Calculated properties

With r²SCAN, we obtain for Ac₂MgHfS₆ (P2₁/c) a mean Bader basin volume V_Bader of Mg of 5.6 Å³, a mean Bader basin volume V_Bader of Ac of 24.1 Å³, a mean Bader basin volume V_Bader of Hf of 12.1 Å³ and a mean Bader basin volume V_Bader of S of 28.6 Å³.
With r²SCAN, we obtain for CaIrGa₄ (Pmma) a mean Bader basin volume V_Bader of Ca of 13.8 Å³, a mean Bader basin volume V_Bader of Ir of 23.0 Å³ and a mean Bader basin volume V_Bader of Ga of 18.2 Å³.
Calculations on SrMn₆Ge₆ (Cmmm) with r²SCAN yield a mean Bader basin volume V_Bader of Sr of 16.7 Å³, a mean Bader basin volume V_Bader of Mn of 13.2 Å³ and a mean Bader basin volume V_Bader of Ge of 20.8 Å³.
Calculations on Nb₄AuZnC₂ (P-6m2) with r²SCAN yield a mean Bader basin volume V_Bader of Nb of 13.5 Å³, a mean Bader basin volume V_Bader of Au of 22.6 Å³, a mean Bader basin volume V_Bader of Zn of 18.9 Å³ and a mean Bader basin volume V_Bader of C of 11.2 Å³.
Calculations on Y2Ir3PdSi4 (P-4m2) with r²SCAN yield a mean Bader basin volume V_Bader of Y of 14.5 Å³, a mean Bader basin volume V_Bader of Ir of 24.8 Å³, a mean Bader basin volume V_Bader of Pd of 18.3 Å³ and a mean Bader basin volume V_Bader of Si of 11.4 Å³.
With r2SCAN+U, we obtain for NiCr2O6 (P-1) a mean Bader basin volume V_Bader of Ni of 9.6 Å³, a mean Bader basin volume V_Bader of Cr of 7.0 Å³ and a mean Bader basin volume V_Bader of O of 13.5 Å³.
Calculations on SrAgZn₁₁ (C2/m) with r²SCAN yield a mean Bader basin volume V_Bader of Sr of 18.1 Å³, a mean Bader basin volume V_Bader of Ag of 19.1 Å³ and a mean Bader basin volume V_Bader of Zn of 15.8 Å³.
With r²SCAN, we obtain for Sc5Rh4Si10 (P4/mbm) a mean Bader basin volume V_Bader of Sc of 11.1 Å³, a mean Bader basin volume V_Bader of Rh of 21.1 Å³ and a mean Bader basin volume V_Bader of Si of 16.8 Å³.
Calculations on Ni9CuAl2 (P4/mmm) with r²SCAN yield a mean Bader basin volume V_Bader of Ni of 12.3 Å³, a mean Bader basin volume V_Bader of Cu of 10.5 Å³ and a mean Bader basin volume V_Bader of Al of 4.9 Å³.
Calculations on La4ZnAl3 (P4/mmm) with r²SCAN yield a mean Bader basin volume V_Bader of La of 25.5 Å³, a mean Bader basin volume V_Bader of Zn of 27.0 Å³ and a mean Bader basin volume V_Bader of Al of 30.2 Å³.
With r²SCAN, we obtain for Fe4Pt5 (I4/mmm) a mean Bader basin volume V_Bader of Fe of 10.8 Å³ and a mean Bader basin volume V_Bader of Pt of 16.9 Å³.
Calculations on CaGaO₂Br (C2/m) with r²SCAN yield a mean Bader basin volume V_Bader of Ca of 12.9 Å³, a mean Bader basin volume V_Bader of Ga of 8.2 Å³, a mean Bader basin volume V_Bader of O of 14.2 Å³ and a mean Bader basin volume V_Bader of Br of 35.6 Å³.